Calculated properties

a-SiO2 with 4.1 surface OH sites per nm², band of the symmetric C-H stretch of CH3 bonded to Si (2 modes per cell) at the reacting site after the step O-H* + SiMe3(OEt) → O-SiMe2(OEt)* + CH4, cell area 1.5 nm² by r²SCAN+rVV10 (remark: such values missed their lab check in r2SCAN+rVV10; one small patch, and a learned potential made the glass; the product may have lower forms) → position of the band's lowest-lying mode in the harmonic approximation 3024 cm⁻¹, ω_harm (highest mode of the band) 3029 cm⁻¹
H-passivated Si(100)-2×1 (one H on every dimer atom) after an uptake of 3.4 HCl/nm², recoil ejection of H from the surface, T = 0 K, cell area A = 1.18 nm², E_recoil = 3.711 eV, outward and ⊥ surface, H bound to 1 surface Si, height −2.10 Å relative to the topmost atom, single trajectory by r²SCAN molecular dynamics → maximum restoring force on the H atom 2.97 eV/Å, displacement of H along the outward surface normal at the maximum restoring force 0.53 Å, angle between the flight direction and the surface normal as the H comes clear 34 °, lateral translational energy of H upon detachment from the surface 0.06 eV, total kinetic energy of the slab atoms at the moment the H comes clear 0.02 eV, largest displacement of any substrate atom when the hydrogen atom breaks free of the surface 0.10 Å
bixbyite In2O3 (Ia-3), Ir on In's site, charge +1, spin 1/2, on the In site with 6 O at a mean 2.18 Å, about Ci symmetry, nucleus: Ir with 6 O at 2.00 to 2.06 Å, part of the defect and with the most spin by DD-PBE0 on HSE06 geometries (remark: transition-metal guests' couplings missed their lab check; much of the isotropic part may be the PAW potential's error; the PAW potential made test molecules' isotropic parts too large; the orbital term is left out, and may be large; the isotropic part lacks core polarization) → ¹⁹³Ir isotropic hyperfine coupling constant A_iso -79.7 MHz
gaseous AlMe2(AsH3)⁻, singlet, in loosely held pieces, anion of: (arsine)dimethylaluminium by ωB97M-V//ωB97X-D3(BJ) → singlet-to-triplet electronic energy change 0.39 eV
Pd on Ta's site in amorphous Ru37Ta37N26, mean over sites by RPBE on r²SCAN geometries (remark: not checked against measurements; a learned potential made the glass; only 2 sites gave a value; sites were chosen for an easy hop of the host's atom) → energy barrier for hopping into an adjacent Ta vacancy 1.09 eV
In2O3 (Ia-3) doped with zirconium to 4.8×10²⁰ cm⁻³ (1.56% of the indium sites), r2SCAN cell dimensions of the dopant-free crystal, periodic neutral dopants on 6-coordinate sites with O ligands, local point group 2, spin-orbit effects excluded by LAK on r²SCAN geometries (remark: not checked against measurements; another form is close in energy, and other methods may prefer it) → doping-induced shift of the lowest VBM-derived level -0.157 eV, weight of the lowest split VBM level in the spectral function 12 %, dopant-induced energy shift of the second-lowest-lying state split from the valence-band edge -0.010 eV, second-lowest-sublevel spectral weight of the split valence band edge E_v 86 %
amorphous-phase CaMgSi2O6, reaction Si-O + NH3 → Si-NH2 + H-O of one molecule with one Si-O bond, at one 1.6 Å bond picked as typical, with the attacked Si bonded to 4 O, and the leaving O to 1 Si, 1 Mg and 1 Ca at angles of 118° and 144° to the bond by r²SCAN+rVV10 (remark: a learned potential made the glass; other bonds change too) → ΔZPE of the pre-reaction complex (vs. free molecule + bare glass) 0.17 eV, zero-point contribution to the energy of reaction (referenced to the isolated molecule and pristine glass) 0.09 eV
BPSG (Si28B6P4O75 model, Si:B:P = 14:3:2), reaction B-O + CH3OH → B-OCH3 + H-O of one molecule with one B-O bond, a single B–O bond of 1.38 Å picked for a low-lying TS, where the attacked B has 3 O neighbours and the leaving O has 1 B and 1 Si, inclined at 127° to the bond, at the TS by r²SCAN+rVV10 (remark: the glass is a bond-switching model) → Bader charge on the attacked B atom 2.42 e, net Bader charge on the departing O -1.52 e, partial charge (Bader) on the molecule's O -1.33 e, Bader effective charge of the H atom that undergoes transfer 0.64 e